Relaxed structures from a DFT study of ZrF adsorbed on Si-terminated ZrSi2(021) (axes c < a < b)

They can include metastable forms and reference structures, such as a clean host or a free molecule. Learned potentials proposed many of the starting structures, and made any amorphous part.

A slab (FSi36Zr19), relaxed in rev-vdW-DF2 with the first 30 atoms held:
56
Lattice="9.9472 0 0 -3.7619 9.2084 0 0 0 25" pbc="T T F"
Si 2.498 0.55 6
Si 4.559 3.619 6
Si 6.621 6.689 6
Si 7.399 1.712 6.352
Si -0.487 4.781 6.352
Si 1.575 7.851 6.352
Zr 9.669 0.187 7.045
Zr 1.783 3.256 7.045
Zr 3.845 6.326 7.045
Zr 4.782 1.242 7.301
Zr 6.844 4.311 7.301
Zr -1.041 7.381 7.301
Si -0.833 2.787 7.994
Si 1.229 5.856 7.994
Si 3.291 8.926 7.994
Si 2.007 0.879 8.345
Si 4.068 3.949 8.345
Si 6.13 7.018 8.345
Si 5.917 2.707 9.291
Si -1.969 5.777 9.291
Si 0.093 8.846 9.291
Si 8.756 0.8 9.642
Si 0.871 3.869 9.642
Si 2.932 6.939 9.642
Zr 3.141 2.345 10.335
Zr 5.202 5.414 10.335
Zr -2.683 8.484 10.335
Zr 6.14 0.33 10.591
Zr 8.202 3.4 10.591
Zr 0.316 6.469 10.591
Si 0.522 1.88 11.263
Si 2.58 4.945 11.263
Si 4.632 8.024 11.282
Si 5.39 3.066 11.674
Si -2.477 6.118 11.675
Si -0.438 9.198 11.674
Si 7.185 1.821 12.593
Si -0.634 4.88 12.589
Si 1.394 8.007 12.593
Si 2.231 2.956 12.94
Si 4.356 6.027 12.997
Si -3.57 9.036 12.997
Zr 4.52 1.418 13.679
Zr 6.657 4.461 13.673
Zr -1.25 7.498 13.673
Zr -0.465 2.433 13.775
Zr 1.695 5.649 13.774
Zr 3.733 8.629 13.857
Si 1.834 0.895 14.554
Si 3.989 4.103 14.554
Si 5.956 7.136 14.559
Si 7.008 1.953 14.94
Si 1.204 8.121 14.941
Si -0.736 4.949 14.966
Zr 1.804 3.243 15.789
F 1.483 3.461 17.67

A slab (FSi36Zr19), relaxed in rev-vdW-DF2 with the first 30 atoms held:
56
Lattice="9.9472 0 0 -3.7619 9.2084 0 0 0 25" pbc="T T F"
Si 2.498 0.55 6
Si 4.559 3.619 6
Si 6.621 6.689 6
Si 7.399 1.712 6.352
Si -0.487 4.781 6.352
Si 1.575 7.851 6.352
Zr 9.669 0.187 7.045
Zr 1.783 3.256 7.045
Zr 3.845 6.326 7.045
Zr 4.782 1.242 7.301
Zr 6.844 4.311 7.301
Zr -1.041 7.381 7.301
Si -0.833 2.787 7.994
Si 1.229 5.856 7.994
Si 3.291 8.926 7.994
Si 2.007 0.879 8.345
Si 4.068 3.949 8.345
Si 6.13 7.018 8.345
Si 5.917 2.707 9.291
Si -1.969 5.777 9.291
Si 0.093 8.846 9.291
Si 8.756 0.8 9.642
Si 0.871 3.869 9.642
Si 2.932 6.939 9.642
Zr 3.141 2.345 10.335
Zr 5.202 5.414 10.335
Zr -2.683 8.484 10.335
Zr 6.14 0.33 10.591
Zr 8.202 3.4 10.591
Zr 0.316 6.469 10.591
Si 0.519 1.876 11.263
Si 2.57 4.955 11.282
Si 4.645 8.019 11.263
Si 5.409 3.049 11.676
Si -2.5 6.128 11.674
Si -0.433 9.205 11.674
Si 7.251 1.811 12.588
Si -0.668 4.938 12.593
Si 1.362 7.96 12.592
Si -3.593 9.095 12.94
Si 2.293 2.956 12.999
Si 4.315 5.967 12.998
Zr 4.594 1.392 13.673
Zr 6.633 4.43 13.674
Zr -1.305 7.558 13.679
Zr -0.367 2.58 13.775
Zr 3.658 8.573 13.774
Zr 1.67 5.559 13.857
Si 1.925 1.034 14.555
Si 3.893 4.067 14.561
Si 5.956 7.034 14.555
Si -0.86 5.053 14.94
Si 1.182 8.094 14.939
Si 7.147 1.88 14.965
Zr 9.687 0.174 15.789
F 9.353 0.399 17.666
